{"compound": "lithium bromide (100)/cubic lanthanum aluminate (100) stack", "method": "r2SCAN+rVV10", "work of separation [J/m²]": 0.949, "shortest distance across [Å]": 2.01, "interface dipole [eV]": 0.612}
{"compound": "strontium fluoride (111)/barium trisulfide (101) stack", "method": "r2SCAN+rVV10", "work of separation [J/m²]": 0.361, "shortest distance across [Å]": 2.62, "interface dipole [eV]": -0.105}
{"compound": "sodium chloride (100) deposited on praseodymium oxychloride (001), lattice match 2", "method": "r2SCAN+rVV10 with HSE06 band edges", "remark": "4f levels left out", "valence offset (film less substrate) [eV]": 0.404, "conduction offset (film less substrate) [eV]": 1.20}
{"compound": "zinc aluminate (100) deposited on zinc chromite (100)", "method": "r2SCAN+rVV10 with HSE06 band edges", "valence offset (film less substrate) [eV]": -1.15, "conduction offset (film less substrate) [eV]": 0.629}
{"compound": "molybdenum(110)/silicon disulfide (010) contact", "method": "r2SCAN+rVV10 with HSE06 band edges", "remark": "this method failed a lab check: a barrier's change between two metals on one substrate", "electron barrier [eV]": 1.50, "hole barrier [eV]": 2.37}
{"compound": "P42/mnm GeO2(110) on P42/mnm TiO2(110), fit 2", "method": "r2SCAN+rVV10", "work of separation [J/m²]": 2.39, "shortest distance across [Å]": 1.90, "interface dipole [eV]": 0.959}
{"compound": "YMg2N2", "space_group": "No. 164", "method": "vdW-DF-cx", "net moment [μB/atom]": 0.0}
{"compound": "Fm-3m Au(110) on F-43m SiGe(110)", "method": "r2SCAN+rVV10 with HSE06 band edges", "remark": "this method failed a lab check: a barrier's change between two metals on one substrate", "electron barrier [eV]": 0.762, "hole barrier [eV]": 0.246}
{"compound": "palladium(111)/aluminum nitride (11-20) stack", "method": "r2SCAN+rVV10", "remark": "this method failed a lab check: work of separation", "work of separation [J/m²]": 2.66}
{"compound": "iridium oxide (110)/strontium indate (001) stack", "method": "r2SCAN+rVV10", "shortest distance across [Å]": 1.90, "interface dipole [eV]": 1.68}
{"compound": "magnesium aluminate (111)/strontium carbonate (001) stack", "method": "r2SCAN+rVV10", "work of separation [J/m²]": 2.07, "shortest distance across [Å]": 1.80, "interface dipole [eV]": 0.969}
{"compound": "sodium antimonate/silver tantalate heterojunction, coherently strained to (001)-oriented SrHf0.25Ti0.75O3", "method": "a dielectric-dependent hybrid with spin–orbit coupling", "remark": "this method failed a lab check: barrier for electrons", "electron barrier from the first layer into the second [eV]": 1.49}
{"compound": "Al0.125Ga0.875As0.375Sb0.625/Zn0.8125Mg0.1875Se0.8125Te0.1875 heterojunction, coherently strained to (110)-oriented ZnS0.25Te0.75", "method": "HSE06 with spin–orbit coupling", "hole barrier from the first layer into the second [eV]": 1.25, "theoretical first layer's gap [eV]": 0.827, "theoretical second layer's gap [eV]": 1.98}
{"compound": "potassium magnesium fluoride (110) deposited on hexagonal silicon nitride (10-10)", "method": "r2SCAN+rVV10 with HSE06 band edges", "valence offset (film less substrate) [eV]": -4.00, "conduction offset (film less substrate) [eV]": 0.00236}
{"compound": "P63/mmc La(0001) on P42/mnm ZnF2(100)", "method": "r2SCAN+rVV10", "remark": "this method failed a lab check: work of separation", "work of separation [J/m²]": 2.69}
{"compound": "nickel monoaluminide (110)/aluminum nitride (10-10) stack", "method": "r2SCAN+rVV10", "shortest distance across [Å]": 1.97, "interface dipole [eV]": 0.808}
{"compound": "DyTcB2", "space_group": "Pnma", "system": "compare: mixture", "method": "BEEF-vdW against the same mixture relaxed again", "energy in BEEF-vdW above the mixture of its competing phases [meV per atom]": -31}
{"compound": "Pd3Hf on amorphous HfO2", "method": "r²SCAN", "remark": "a learned potential made the glass", "work function of the parted electrode [eV]": 4.20, "unrelaxed work of separation [J/m²]": 1.96}
{"compound": "P63mc GaN(11-20) on F-43m BeSe(110)", "method": "r2SCAN+rVV10", "work of separation [J/m²]": 0.817, "shortest distance across [Å]": 1.59, "interface dipole [eV]": -1.12}
{"compound": "F-43m ZnSe(100) on I-42m Cu2ZnGeSe4(001)", "method": "r2SCAN+rVV10 with HSE06 band edges", "valence offset (film less substrate) [eV]": -0.0256, "conduction offset (film less substrate) [eV]": 1.52}
{"compound": "1L-BiOCl contacted by indium(101)", "method": "r2SCAN+rVV10", "unrelaxed work of separation [J/m²]": 0.285, "spacing [Å]": 3.29, "work function of the contact [eV]": 3.93, "change of vacuum level on adding the sheet [eV]": 0.413}
{"compound": "InGaAs (In content 81.25%)/In0.25Al0.75As0.6875Sb0.3125 heterojunction, coherently strained to (001)-oriented InP", "method": "HSE06 with spin–orbit coupling", "electron barrier from the first layer into the second [eV]": 1.05, "hole barrier from the first layer into the second [eV]": 0.0994, "theoretical first layer's gap [eV]": 0.421, "theoretical second layer's gap [eV]": 1.57}
{"compound": "P-3m1 Sc2C(10-10) on Fm-3m CaO(100), fit 2", "method": "r2SCAN+rVV10", "shortest distance across [Å]": 2.06, "interface dipole [eV]": 2.03}
{"compound": "zinc gallate (110)/cobalt chromite (110) stack, lattice match 2", "method": "r2SCAN+rVV10", "work of separation [J/m²]": 4.38, "shortest distance across [Å]": 1.96, "interface dipole [eV]": 0.410}
{"compound": "aluminum nitride (11-20) deposited on orthorhombic bismuth vanadate (010)", "method": "r2SCAN+rVV10 with HSE06 band edges", "valence offset (film less substrate) [eV]": 0.266, "conduction offset (film less substrate) [eV]": 2.36}
{"compound": "PdPt in contact with a-ZrO2", "method": "r²SCAN", "remark": "a learned potential made the glass", "work function of the parted electrode [eV]": 4.97, "unrelaxed work of separation [J/m²]": 1.31}
{"compound": "aluminum fluoride (0001) deposited on Y6WO12(10-11)", "method": "r2SCAN+rVV10 with HSE06 band edges", "valence offset (film less substrate) [eV]": -3.61, "conduction offset (film less substrate) [eV]": 2.72}
{"compound": "copper diselenide (010)/barium telluride (100) contact", "method": "r2SCAN+rVV10 with HSE06 band edges", "remark": "this method failed a lab check: a barrier's change between two metals on one substrate", "electron barrier [eV]": 1.83, "hole barrier [eV]": 0.210}
{"compound": "rubidium fluoride (100) deposited on lead telluride (100)", "method": "r2SCAN+rVV10 with HSE06 band edges", "valence offset (film less substrate) [eV]": -4.00, "conduction offset (film less substrate) [eV]": 3.36}
{"compound": "LuMg(100)/magnesium sulfide (100) stack", "method": "r2SCAN+rVV10", "remark": "this method failed a lab check: work of separation", "work of separation [J/m²]": 1.78}
{"compound": "niobium carbide (100)/YAg(100) stack", "method": "r2SCAN+rVV10", "shortest distance across [Å]": 2.47, "contact potential [eV]": 0.382}
{"compound": "tantalum(110) on top of scandium oxide (110)", "method": "r2SCAN+rVV10", "remark": "this method failed a lab check: a work of adhesion's change between two substrates", "work of separation [J/m²]": 1.83, "work of adhesion (at most twice the metal's surface energy) [J/m²]": 1.83, "contact angle [degrees]": 111}